First-principles data

BaPt3In2 [#191] by r2SCAN -> zz component of the Ba electric-field-gradient tensor in its principal axis system 3.68 ×10²¹ V/m², Ba quadrupolar asymmetry parameter η_Q 0.00, Ba quadrupolar coupling constant C_Q (absolute value) 21.0 MHz, Ba NQR frequency ν_NQR (highest line) 10.5 MHz, zz component of the In electric-field-gradient tensor in its principal axis system -13.2 ×10²¹ V/m², In quadrupolar asymmetry parameter η_Q 0.00
PdN2F3 [#12] by r2SCAN+rVV10 -> valence-band separation E_v1 − E_v2 within the VBM spin channel 0.10 eV
La2Co3Ga [#69] by r2SCAN -> distance between nearest cobalt atoms 2.24 Å, shortest Co–Ga distance 2.46 Å, shortest La–Co distance 3.08 Å, shortest La–Ga distance 3.20 Å
PtAsS [#198] by r2SCAN -> volume per atom 18 Å³/atom